Calculated properties

[PBEsol] Ca2AgSn intermetallic in Amm2, -1.6% [001] uniaxial strain: electronic density of states near the Fermi level (within about 0.2 eV) = 0.529 states/eV per atom, σ_uniaxial (tensile > 0) = -0.844 GPa
[LDA] TiOCl in Pmmn: electronic density of states near the Fermi level (within about 0.2 eV) = 0.461 states/eV per atom
[revPBE] FeMn2Sn in Fm-3m: electronic density of states near the Fermi level (within about 0.2 eV) = 0.521 states/eV per atom, average band velocity magnitude at E_F = 4.034 10⁵ m/s, spin polarisation of the electronic states near the Fermi level = 19.70 %, maximum atom-resolved spin moment = 2.948 μ_B
[r²SCAN] Cu4SnAs4 in P-43m: electronic density of states near the Fermi level (within about 0.2 eV) = 0.486 states/eV per atom
[r²SCAN] tetragonal CsO2, under biaxial strain of +1% in the (001) plane: electronic density of states near the Fermi level (within about 0.2 eV) = 2.307 states/eV per atom, average band velocity magnitude at E_F = 0.924 10⁵ m/s, total energy per atom referenced to zero strain = 0.789 meV per atom, average in-plane normal stress (+ tensile, − compressive) = 0.540 GPa
[LDA] C15 LaNi2: electronic density of states near the Fermi level (within about 0.2 eV) = 0.588 states/eV per atom
[TPSS] FeNiB2 (iron nickel boride) in Amm2: electronic density of states near the Fermi level (within about 0.2 eV) = 0.312 states/eV per atom, average band velocity magnitude at E_F = 4.125 10⁵ m/s, spin polarisation of the electronic states near the Fermi level = 19.39 %, maximum atom-resolved spin moment = 1.246 μ_B
[PBE] L12 TiPt3 in Pm-3m, -0.5% biaxial strain in the (110) plane (remark: doubtful: the k-mesh, or the interpolation on it, may be too coarse): electronic density of states near the Fermi level (within about 0.2 eV) = 0.333 states/eV per atom
[rev-vdW-DF2] Zr2Ti2NbN5 in C2/m, -3% biaxial strain in the (001) plane, other dimensions held: electronic density of states near the Fermi level (within about 0.2 eV) = 0.374 states/eV per atom, total energy per atom referenced to zero strain = 42.67 meV per atom, average in-plane normal stress (+ tensile, − compressive) = -22.77 GPa
[RPBE] Al2Co intermetallic in P-3m1: electronic density of states near the Fermi level (within about 0.2 eV) = 0.414 states/eV per atom, average band velocity magnitude at E_F = 5.244 10⁵ m/s, elastic constant C11 = 281.7 GPa, elastic constant C12 = 111.9 GPa, elastic constant C13 = 40.59 GPa, elastic constant C33 = 251.8 GPa
[PBEsol] As3Se2S in P-3m1 (remark: doubtful): electronic density of states near the Fermi level (within about 0.2 eV) = 0.567 states/eV per atom
[PBE+D3(BJ)] Au2Cl3 (gold chloride) in R-3c: electronic density of states near the Fermi level (within about 0.2 eV) = 0.860 states/eV per atom
[PW91] ordered Zr0.5Hf0.5Si in Pmmm, lattice fixed to that of ZrTiSi2 (remark: doubtful): electronic density of states near the Fermi level (within about 0.2 eV) = 0.382 states/eV per atom
[PBEsol] LuOs2Si2 (lutetium osmium silicide) in I4/mmm, under biaxial strain of -3% in the (100) plane: electronic density of states near the Fermi level (within about 0.2 eV) = 0.536 states/eV per atom, total energy per atom referenced to zero strain = 31.53 meV per atom, average in-plane normal stress (+ tensile, − compressive) = -10.61 GPa
[rev-vdW-DF2] SnSSe in R3m, lattice fixed to that of WSSe: electronic density of states near the Fermi level (within about 0.2 eV) = 0.640 states/eV per atom, average band velocity magnitude at E_F = 6.713 10⁵ m/s
[PBEsol] Ni in Fm-3m: electronic density of states near the Fermi level (within about 0.2 eV) = 1.581 states/eV per atom, average band velocity magnitude at E_F = 2.976 10⁵ m/s, spin polarisation of the electronic states near the Fermi level = -78.54 %, maximum atom-resolved spin moment = 0.616 μ_B; vs lab value: ordered moment 0.6 μB (fcc, for Ni, 0 K, neutron diffraction)
[PBE] Cd2SeTe in R-3m: electronic density of states near the Fermi level (within about 0.2 eV) = 0.314 states/eV per atom, average band velocity magnitude at E_F = 4.453 10⁵ m/s
[SCAN] rock-salt SiC in Fm-3m: electronic density of states near the Fermi level (within about 0.2 eV) = 0.110 states/eV per atom, E − E(P63mc) = 825.0 meV per atom
[LDA] WReSe4 (tungsten rhenium selenide) in P-6m2: electronic density of states near the Fermi level (within about 0.2 eV) = 0.576 states/eV per atom, maximum atom-resolved spin moment = 0.000 μ_B
[PBEsol] PdNi intermetallic in R-3m: electronic density of states near the Fermi level (within about 0.2 eV) = 1.677 states/eV per atom, average band velocity magnitude at E_F = 2.791 10⁵ m/s, spin polarisation of the electronic states near the Fermi level = -78.64 %, maximum atom-resolved spin moment = 0.855 μ_B
[LDA] Nb2CN in P4/mmm, +1% equibiaxial strain in (001), other strain components zero: electronic density of states near the Fermi level (within about 0.2 eV) = 0.454 states/eV per atom, average band velocity magnitude at E_F = 7.737 10⁵ m/s
[r²SCAN] YIn3 intermetallic in Pm-3m, lattice fixed to that of YTl3: electronic density of states near the Fermi level (within about 0.2 eV) = 0.444 states/eV per atom, shear modulus (VRH average) = 19.94 GPa, polycrystalline Young's modulus (Hill) = 51.71 GPa, elastic constant C11 = 70.77 GPa, elastic constant C12 = 28.23 GPa, elastic constant C44 = 19.09 GPa
[PBEsol] Fe2CoPd2 intermetallic in I4mm (remark: doubtful): electronic density of states near the Fermi level (within about 0.2 eV) = 0.700 states/eV per atom, spin polarisation of the electronic states near the Fermi level = -53.78 %
[PBEsol] alpha-Ti in P63/mmc (remark: doubtful): electronic density of states near the Fermi level (within about 0.2 eV) = 1.067 states/eV per atom
[PBE] ordered PbGeSe1.5Te1.5 in Cm, +1.5% [010] uniaxial strain: electronic density of states near the Fermi level (within about 0.2 eV) = 0.480 states/eV per atom
[r²SCAN] YbGeP2 in P3m1, pressurized to 2 GPa (remark: doubtful): electronic density of states near the Fermi level (within about 0.2 eV) = 0.322 states/eV per atom
[PBEsol] ordered Hf0.2Ti0.8N in I4/m: electronic density of states near the Fermi level (within about 0.2 eV) = 0.432 states/eV per atom
[PBEsol] PrRu3B2 (praseodymium ruthenium boride) in P6/mmm, under biaxial strain of -2% in the (0001) plane: electronic density of states near the Fermi level (within about 0.2 eV) = 1.381 states/eV per atom, spin polarisation of the electronic states near the Fermi level = 10.76 %, maximum atom-resolved spin moment = 0.206 μ_B, total energy per atom referenced to zero strain = 52.25 meV per atom, average in-plane normal stress (+ tensile, − compressive) = -10.01 GPa
[r²SCAN] LaMnZn2 intermetallic in P4/mmm, under biaxial strain of -1.5% in the (001) plane: electronic density of states near the Fermi level (within about 0.2 eV) = 0.653 states/eV per atom, average band velocity magnitude at E_F = 4.545 10⁵ m/s, spin polarisation of the electronic states near the Fermi level = -1.44 %, maximum atom-resolved spin moment = 3.756 μ_B
[PBE] AlSb in I-4m2: electronic density of states near the Fermi level (within about 0.2 eV) = 0.387 states/eV per atom, average band velocity magnitude at E_F = 11.65 10⁵ m/s
[vdW-DF] Zr3Hg intermetallic in Pm-3n: electronic density of states near the Fermi level (within about 0.2 eV) = 0.697 states/eV per atom
[RPBE] ScZrTaV in Pmm2: electronic density of states near the Fermi level (within about 0.2 eV) = 1.048 states/eV per atom, average band velocity magnitude at E_F = 3.146 10⁵ m/s